Relaxed structures from a DFT study of the reaction Si-O + H2S → Si-SH + H-O of one molecule with one Si-O bond in porous organosilicate glass (SiCOH) with two methyl groups to three Si (modelled as Si27C18O45H54)

They can include metastable forms, forms that only their symmetry keeps from distorting, and reference structures, such as a clean host or a free molecule. Many lattices were held, and may come from another functional. Learned potentials proposed many of the starting structures, and made any amorphous part.

A cell of the film after the reaction (18 C, 56 H, 45 O, 1 S and 27 Si atoms), relaxed in r2SCAN+rVV10:
147
Lattice="12.8993 0.5674 -0.1927 0.5635 13.8189 0.6323 -0.2116 0.6282 13.1266" pbc="T T T"
C 3.926 1.164 0.173
H 4.923 1.61 0.239
H 3.196 1.977 0.204
O 0.914 2.763 0.168
Si 7.759 0.532 0.426
H 8.569 2.828 0.358
O 10.368 6.769 0.539
C 7.865 2.275 0.99
H 6.9 2.791 0.958
H 3.783 0.544 1.061
O 9.775 13.623 1.171
O 2.127 5.952 1.265
O 7.499 10.942 1.266
H 4.587 11.847 1.534
O 11.168 11.442 1.572
O 0.901 0.66 1.732
Si 0.616 2.24 1.661
O 11.968 3.142 1.829
O 7.253 13.499 1.95
H 8.244 2.326 2.017
O 12.579 6.68 1.988
Si 10.951 6.66 2.056
Si 0.728 13.058 2.085
H 1.272 8.766 2.183
Si 10.749 12.877 2.219
H 2.477 11.357 2.429
Si 6.884 11.96 2.37
O 12.092 13.743 2.442
C 5.071 11.731 2.509
Si 1.239 6.377 2.565
O 1.587 2.981 2.721
O 10.503 5.207 2.661
H 10.653 8.992 2.751
H 4.851 10.725 2.881
C 1.566 11.674 2.941
C 1.526 8.123 3.031
H 0.885 10.82 2.971
Si 11.301 3.881 3.116
H 9.197 8.037 3.081
C 10.292 8.019 3.098
H 4.625 12.448 3.205
H 6.04 1.652 3.3
H 2.57 8.303 3.303
O 10.01 12.676 3.633
O 10.304 2.851 3.831
O 1.647 5.386 3.801
O 7.588 11.631 3.797
H 0.9 8.417 3.88
H 1.822 11.938 3.97
Si 1.245 3.844 4.062
O 12.53 4.29 4.113
H 10.61 7.884 4.138
H 2.108 0.363 4.269
H 0.364 0.619 4.408
C 5.774 1.636 4.361
H 4.925 0.955 4.489
H 5.433 2.636 4.649
Si 8.836 12.203 4.673
C 1.284 0.473 4.981
H 9.777 10.014 5.215
H 11.447 13.835 5.19
Si 10.013 2.206 5.304
O 2.009 3.237 5.335
Si 7.169 1.075 5.418
O 8.395 2.15 5.441
O 8.329 13.475 5.532
C 9.483 10.899 5.787
C 11.346 14.363 6.141
Si 1.652 1.848 6.156
H 1.751 13.352 6.167
H 10.36 11.255 6.337
O 10.62 3.227 6.408
H 12.542 5.731 6.454
H 8.725 10.597 6.516
H 12.337 14.46 6.591
H 10.738 13.748 6.811
O 6.645 0.898 6.95
O 2.928 1.336 6.997
O 0.33 2.15 7.059
Si 11.913 3.536 7.348
H 3.595 1.904 7.406
C 12.176 5.356 7.414
H 11.23 5.861 7.633
H 8.018 3.546 7.994
H 12.895 5.634 8.188
Si 6.575 1.597 8.405
H 12.317 12.419 8.392
O 5.158 2.435 8.514
H 8.951 2.195 8.628
C 7.996 2.722 8.714
S 2.9 4.388 8.743
O 11.509 2.94 8.814
H 10.667 12.248 9.029
C 11.657 12.669 9.227
H 11.566 13.761 9.262
Si 4.262 3.089 9.727
H 7.943 3.143 9.723
H 1.937 4.174 9.66
O 7.097 14.225 10.144
H 9.632 5.991 10.192
Si 12.025 2.864 10.339
H 5.875 4.808 10.448
O 3.437 1.911 10.488
O 0.106 1.021 10.707
O 0.017 3.658 10.799
O 12.615 10.432 10.754
Si 12.34 12.046 10.806
C 5.355 3.974 10.931
H 8.631 7.263 10.911
C 9.278 6.411 11.139
H 3.814 7.171 11.181
H 10.058 1.784 11.304
H 9.884 3.548 11.325
H 7.195 9.348 11.334
H 6.103 3.301 11.367
O 0.849 12.218 11.36
C 10.589 2.726 11.484
O 11.494 8.155 11.488
H 8.669 5.654 11.644
Si 3.541 0.852 11.726
H 4.747 4.381 11.744
Si 6.943 13.781 11.678
Si 12.51 9.33 11.937
O 7.624 12.336 11.879
O 7.106 1.083 11.983
O 1.389 5.576 11.985
O 11.275 12.307 12.032
O 5.384 13.688 12.11
Si 0.232 4.468 12.183
Si 10.683 6.931 12.2
Si 1.209 13.572 12.169
C 3.719 7.19 12.271
C 6.881 9.624 12.345
H 5.807 9.831 12.313
O 11.737 5.71 12.44
O 2.802 13.704 12.367
H 10.887 2.736 12.538
O 1.063 8.164 12.469
H 4.034 8.176 12.626
H 4.407 6.451 12.689
Si 1.994 6.866 12.791
Si 7.799 11.101 12.926
H 7.051 8.767 13.004
O 9.381 10.747 13.03
O 11.92 10.086 13.264
Si 10.864 11.328 13.264
O 0.472 13.472 13.606

A cell of the film after the gas was taken out (18 C, 54 H, 45 O and 27 Si atoms), relaxed in r2SCAN+rVV10:
144
Lattice="12.8993 0.5674 -0.1927 0.5635 13.8189 0.6323 -0.2116 0.6282 13.1266" pbc="T T T"
H 8.211 2.673 0.039
O 0.887 2.889 0.456
H 3.901 0.397 0.612
O 10.2 6.645 0.574
C 7.661 2.06 0.759
O 1.137 12.282 0.8
Si 8.212 14.126 0.849
H 6.654 2.471 0.87
O 7.069 10.644 1.036
O 9.683 13.457 1.065
O 1.997 6.075 1.243
O 0.855 0.595 1.723
H 8.172 2.152 1.723
O 11.059 11.303 1.673
O 7.128 13.238 1.681
Si 0.56 2.169 1.857
H 4.372 11.768 1.878
O 12.442 6.622 1.973
O 11.909 3.024 2.065
Si 10.816 6.584 2.081
Si 10.701 12.822 2.144
Si 6.794 11.729 2.213
O 12.06 13.683 2.187
H 0.981 8.806 2.299
Si 0.776 12.921 2.251
Si 1.087 6.389 2.554
O 10.412 5.135 2.726
C 5.039 11.638 2.738
H 10.538 8.918 2.797
O 1.507 2.787 3.024
C 10.156 7.945 3.121
H 9.063 7.985 3.077
C 1.275 8.127 3.107
H 4.823 10.665 3.189
Si 11.229 3.865 3.285
H 2.308 8.349 3.389
O 7.807 11.38 3.443
H 2.452 11.552 3.411
H 4.813 12.415 3.475
H 0.823 10.899 3.609
C 1.407 11.824 3.579
O 10.038 12.804 3.615
H 7.3 2.798 3.704
O 1.557 5.362 3.732
H 0.637 8.334 3.972
H 5.695 2.16 4.102
O 10.219 2.917 4.103
Si 1.166 3.868 4.199
H 10.446 7.793 4.166
O 12.451 4.348 4.262
C 6.676 2.417 4.516
Si 8.764 12.211 4.463
H 12.645 1.135 4.633
H 1.329 12.302 4.559
H 11.937 13.776 4.871
O 7.896 13.461 5.034
H 2.434 0.512 5.08
H 6.531 3.234 5.232
Si 7.447 0.964 5.342
Si 10.439 1.906 5.376
H 9.936 10.277 5.406
O 1.969 3.51 5.539
C 12.296 14.472 5.633
O 9.02 1.202 5.675
H 3.952 1.051 5.819
C 9.387 11.133 5.811
C 2.896 0.844 6.017
H 8.566 10.755 6.426
H 10.064 11.696 6.461
H 12.57 13.908 6.53
Si 2.05 2.336 6.678
O 10.833 2.802 6.668
O 6.708 0.662 6.757
H 12.338 5.486 6.783
O 0.534 1.965 7.127
H 3.412 13.837 7.367
Si 12.103 3.194 7.6
C 12.261 5.019 7.77
O 2.828 2.975 7.949
H 8.105 3.26 7.923
Si 6.649 1.29 8.254
H 11.393 5.449 8.281
O 5.254 2.1 8.408
H 0.254 4.709 8.542
H 11.931 12.383 8.473
H 9.016 1.904 8.585
C 8.053 2.421 8.624
O 11.846 2.468 9.037
Si 3.881 2.589 9.12
H 10.307 12.358 9.193
C 11.338 12.695 9.339
H 11.343 13.79 9.373
H 7.927 2.827 9.634
H 4.528 4.907 9.56
O 7.223 13.847 9.915
O 3.27 1.351 9.988
C 4.183 4.068 10.172
H 9.551 5.818 10.234
Si 12.087 2.635 10.627
H 3.267 4.379 10.687
O 12.287 10.379 10.746
H 4.95 3.869 10.928
H 8.491 7.051 10.929
Si 12.047 11.996 10.878
O 0.009 3.467 11.04
H 3.645 7.334 11.14
H 7.433 9.098 11.144
H 9.826 3.409 11.203
C 9.17 6.23 11.173
O 0.13 0.879 11.372
H 9.976 1.652 11.371
O 0.576 12.112 11.435
C 10.489 2.606 11.537
O 11.323 8.047 11.524
Si 6.979 13.484 11.46
H 8.587 5.453 11.677
O 7.659 12.055 11.759
O 5.403 13.386 11.801
Si 12.317 9.259 11.918
H 5.877 9.476 11.89
O 1.26 5.558 12.03
Si 4.06 14.289 11.971
C 6.941 9.324 12.095
O 2.846 13.219 12.132
Si 10.545 6.807 12.244
C 3.582 7.194 12.223
O 11.03 12.216 12.152
Si 0.164 4.414 12.339
O 0.916 8.159 12.342
Si 1.253 13.236 12.372
O 7.647 14.648 12.387
O 11.624 5.616 12.506
H 4.229 6.355 12.497
H 10.64 2.714 12.618
H 4.474 2.241 12.727
H 3.971 8.095 12.707
C 3.602 1.583 12.802
Si 1.857 6.895 12.757
H 7.049 8.458 12.755
Si 7.674 10.832 12.832
H 2.711 2.216 12.863
O 9.229 10.561 13.223
O 11.787 9.974 13.294
Si 10.704 11.187 13.37
